First-principles data

Within ωB97M-V/SMD//B3LYP-D4, the second transition state for Si–Ge bond cleavage by aqueous F⁻ in the SiGe cluster model Si(GeH3)(OH)2-GeH3 (2 further explicit waters, etchant at 1 mol/L, associative path; at this point: Si-Ge breaks) is found to have a Si-Ge Wiberg bond order (bond to the leaving group) of 0.30, an IAO net charge q(Si) of the central atom of 1.50 e and an intrinsic atomic orbital (IAO) charge of the departing germanium of -0.32 e. Within ωB97M-V/SMD//B3LYP-D4, the first intermediate in the aqueous cleavage of the Si-Ge bond of SiH2-Ge on an edge of a ten-atom cage cut from silicon and capped with H, as on a (100) face, with Si elsewhere (a cluster model of SiGe) by HF (3 further explicit waters, etchant at 1 mol/L, associative path; at this point: adduct) is found to have a Si-Ge Wiberg bond order (bond to the leaving group) of 0.70, an IAO net charge q(Si) of the central atom of 0.64 e, an intrinsic atomic orbital (IAO) charge of the departing germanium of -0.25 e and a Si-F WBO (newly formed bond) of 0.33.